Simulation summary

Ga3AlIn2N6 (P31m) by HSE06@PBE -> calculated minimum direct energy gap 2.415 eV